Q: What does r2SCAN+DMFT at 600 K with a fixed double counting give for Ni6GaSn [P4/mmm]?
A: The relative DMFT spectral weight of the magnetic ions at the poorer gap edge (taken as 0 for no gap or a gap set by a wide band) is 0.00 %.

Q: What does DFT-r2SCAN give for the (111) surface of half-Heusler TiPtGe [F-43m]?
A: The surface energy is 1.77 J/m2.

Q: What does DFT-r2SCAN give for the (010) surface of Y3C2 [C2/m]?
A: The surface energy is 1.14 J/m2.

Q: What does r2SCAN+U give for O$_{7}$Si$_{2}$V$_{2}$ [P-1]?
A: The calculated energy gap is 1.62 eV.

Q: What does DFT-r2SCAN give for B-O$_{5}$Ta$_{2}$?
A: The bulk modulus B$_{0}$ is 139 GPa.

Q: What does DFT-HSE06 give for AgCaF$_{5}$ [P-1]?
A: The ΔE$_{f}$ is -2.27 eV atom⁻¹.

Q: What does derived from ABINIT (r2SCAN) and from the RPA on formation and cohesion (on r2SCAN's orbitals) give for HfNb3 [Immm]?
A: The absolute deviation of the functional's formation energy E$_{f}$ from the RPA value is 0.006 eV atom⁻¹.

Q: What does DFT-HSE06 give for orthorhombic GaPS₂Se₂ [P222]?
A: The V/N is 34.3 Å3/atom.

Q: What does r2SCANh give for Ca$_{2}$FeIrO$_{6}$ double perovskite (remark: the magnetic order is undecided)?
A: The maximum atomic magnetic moment μ$_{max}$ is 3.91 μ_B and the μ$_{0M}$ is 0.00 T.

Task: estimate the DFT-r2SCAN result for cubic K$_{3}$Sb [Fm-3m].
Answer: shear modulus μ 8 GPa and E 21 GPa

Q: What does r2SCAN+U+rVV10 give for CuGd$_{3}$O$_{6}$ [P-1] (remark: the magnetic order is undecided)?
A: The magnetic moment is 0.00 Bohr magnetons per atom.

Q: What does r2SCAN+rVV10 give for RbTe$_{4}$ [P2$_{1}$/c]?
A: The magnetic moment is 0.00 Bohr magnetons per atom.

Task: estimate the DFT-r2SCAN result for Ca$_{5}$OSb$_{3}$ [I4/mcm].
Answer: ΔE$_{f}$ -1.66 eV atom⁻¹

Task: estimate the r2SCAN+U result for Li4Cr2Si3O10 [C2/c].
Answer: V/N 10.9 Å3/atom

Q: What does the RPA on the bulk modulus (on r2SCAN's orbitals) give for Sc2TiO5 [Cmcm]?
A: The bulk modulus K calculated within the RPA is 177 GPa.

Measurements on PoO2 (Fm-3m) find a formation enthalpy of -60 kcal/mol, or -0.867 eV/atom (298 K).
Q: What does DFT-r2SCAN give for PoO2 [Fm-3m]?
A: The ΔE$_{f}$ is -1.02 eV atom⁻¹.

Task: estimate the r2SCAN+rVV10 result for Ag$_{2}$BeSiTe$_{4}$ [I-4].
Answer: bulk modulus B$_{0}$ 53 GPa

Q: What does r2SCAN+rVV10 give for Ge3Te2I2 [R-3m]?
A: The ρ$_{calc}$ is 5.71 g/cc and the E$_{coh}$ per atom is 3.00 eV atom⁻¹.

Task: estimate the r2SCAN+U result for O$_{3}$ScV [Ibca] (remark: the magnetic order is undecided).
Answer: maximum atomic magnetic moment μ$_{max}$ 1.56 μ_B, μ$_{0M}$ 0.42 T and energy change from FM to the most stable non-FM ordering 0.0 meV per magnetic atom

Q: What does r2SCAN+rVV10 give for AsInSi [Imm2]?
A: The magnetic moment is 0.00 Bohr magnetons per atom.

Task: estimate the DFT-r2SCAN result for CoGaSn [Pnma].
Answer: magnetic moment 0.00 Bohr magnetons per atom

Q: What does r2SCAN+U give for Fe5(PO4)4 [P-1]?
A: The V/N is 12.2 Å3/atom.

Q: What does AFQMC on cohesion (with the RPA's size correction) give for orthorhombic Cl₃LiRb₂ [Cmcm]?
A: The atomisation energy per atom calculated with AFQMC is 3.41 eV atom⁻¹ and the fraction of the cohesive energy due to electron correlation is 25 %.

Task: estimate the DFT-r2SCAN result for a (011)-oriented KO$_{6}$SbW surface [Ima2].
Answer: surface energy 0.81 J/m2